Within r²SCAN, Y₄SiSe₂S [No. 10] is found to have a reflectance dip wavelength of 700 nm and a dip reflectivity R_dip of 23 %. Au₂Cu₅Si [No. 139] was studied in r²SCAN, where its G equals 34.7 GPa, its Young's modulus (Y) equals 97.0 GPa, its Poisson coefficient equals 0.40, its calculated density equals 11.7 g/cm3, its inverse volume compressibility equals 160 GPa and its universal anisotropy index A^U equals 8.3. Within r2SCAN+rVV10 shifted to the HSE06 gap, K3Dy2HoSe6 [C2/m] (remark: 4f levels left out) is found to have an absorption threshold for vertical transitions at α = 1 μm⁻¹ of 3.55 eV, a calculated E_onset − E_g of 0.84 eV, an absorption threshold for vertical transitions at α = 10 μm⁻¹ of 3.64 eV, a 589 nm absorption coefficient due to k-conserving transitions of 0.00 per μm and an ideal solar conversion efficiency of a 0.5 micron thick PV cell without phonon-assisted absorption of 0.8 %. Within r²SCAN, IrO₂F [No. 9] is found to have an atomic volume of 11.5 Å³ per atom. Cd₃Li₁₃ [No. 38] was studied in r²SCAN, where its ε_1 at 633 nm equals -11 and its imaginary dielectric function ε_2(633 nm) equals 4.1. Within r²SCAN, Ca3VN3 [Cmcm] is found to have an occupation n_3d per V atom of 3.5, a V 3d-band center vs. VBM (occupied states) of -2.33 eV, an occupation n_2p per N atom of 4.5 and a N 2p-band center vs. VBM (occupied states) of -2.67 eV. PtFe₃ [No. 139] was studied in r²SCAN, where its Bader partial charge averaged over Fe sites equals 0.43 e and its Bader partial charge averaged over Pt sites equals -1.28 e. Within r²SCAN, AlAu₂Cu₄ [No. 139] is found to have a d_NN(Au–Al) of 2.59 Å and a first-neighbor distance r(Cu–Cu) of 2.59 Å. CmPt₂Sn [No. 194] was studied in r²SCAN, where its DOS(E_F) equals 0.45 per eV per atom. Within r2SCAN+rVV10, KTl2BiCl6 [R3] is found to have an average electron effective mass of 1.30 mₑ. Sn₂AuTe [No. 160] was studied in r2SCAN+rVV10, where its occupation n_5s per Te atom equals 1.8, its Te 5s-band center vs. E_F (occupied states) equals -11.41 eV, its occupation n_5p per Te atom equals 4.1 and its Te 5p-band center vs. E_F (occupied states) equals -3.06 eV. Mo₇Ta [No. 65] was studied in r²SCAN, where its occupation n_5d per Ta atom equals 3.9, its Ta 5d-band center vs. E_F (occupied states) equals -2.66 eV, its occupation n_4d per Mo atom equals 5.2 and its Mo 4d-band center vs. E_F (occupied states) equals -2.80 eV.